DFT results

crystal, space group, case, functional, remark, result
gas-phase silylation reaction ScCl3 + SiH2Cl2 → Sc(SiHCl2)Cl2 + HCl, -, -, collision-limit rate theory on PW6B95-D3(BJ)//ωB97X-D3(BJ), "not checked against measurements; no saddle was found, and the real rate may be far lower; a second search found a slower path, over a saddle", "log10 of an upper bound on the rate constant in cm³ molecule⁻¹ s⁻¹ (100 °C, high-pressure limit) -30.2; log10 of an upper bound on the rate constant in cm³ molecule⁻¹ s⁻¹ (200 °C, high-pressure limit) -25.9; log10 of an upper bound on the rate constant in cm³ molecule⁻¹ s⁻¹ (300 °C, high-pressure limit) -23.0; log10 of an upper bound on the rate constant in cm³ molecule⁻¹ s⁻¹ (400 °C, high-pressure limit) -21.0"
Si, Fd-3m, "under a constant hydrostatic pressure of 8 GPa, in tension along [100], other stresses relaxed, stress and strain counted from the hydrostatic state", DFT-r2SCAN, -, volume change (at 1% tensile strain) 0.4 %; volume change (at 2.5% tensile strain) 0.9 %; volume change (at 5% tensile strain) 1.9 %; volume change (at 7.5% tensile strain) 3.0 %; volume change (at 10% tensile strain) 4.1 %; volume change (at 12.5% tensile strain) 5.3 %